First-principles data

Sc6SbO12 (space group R-3) | r²SCAN | mean phonon frequency (Sc) 236 cm-1 | mean phonon frequency (Sb) 232 cm-1 | mean phonon frequency (O) 420 cm-1
antiperovskite SnSr$_{3}$O | r2SCAN+rVV10 | mean phonon frequency 145 cm-1 | Debye temperature of the mean phonon frequency 278 K | widest phonon gap 38 cm-1 | zero point energy 27.0 meV/atom | isochoric specific heat at 298 K 0.298 J/(g K)